sp²-bonded amorphous phase of BN, reaction B-N + HCl → B-Cl + H-N of one molecule with one B-N bond, product state at one 1.45 Å bond chosen for a low-energy transition state, attacked B bonded to 3 N, leaving N bonded to 3 B at 112° and 115° to that bond | r²SCAN+rVV10 (remark: the glass is a bond-switching model; the molecule falls apart with next to no barrier; the attacked bond doesn't fully break) | distance from the attacked B to the leaving N 1.71 Å | distance from the attacked B to the molecule's Cl 1.92 Å | distance from the molecule's Cl to the transferred H 2.31 Å | distance from the leaving N to the transferred H 1.02 Å